| crystal | space group | case | theory | remark | result |
|---|---|---|---|---|---|
| N vacancy close to the GaN(1-100)/Si3N4 interface | - | 3.4 Å from interface 2 on the GaN side, site with 4 Ga neighbors | HISS | one site in one model; the same calculation in HSE06 missed its lab check | U_eff = E(q+1) + E(q−1) − 2E(q) at q = 0 0.10 eV |
| GaAs (gallium arsenide) | F-43m | vacancy on the Ga sublattice at the As core of the vacancy-type Frank partial, b = 1/3⟨111⟩, ξ = ⟨110⟩, SF plane (111), best core geometry from the search, supercell length 16.0 Å per defect along the line | DFT-r2SCAN | this method missed its lab check in Si; includes the potential of a charged line, which depends on the cell; may include the metastable core's own relaxation | dislocation binding energy for a Fermi level 0.09 eV above the valence band maximum, positive if attractive 2.82 eV; dislocation binding energy for a Fermi level 0.85 eV above the valence band maximum, positive if attractive 1.89 eV |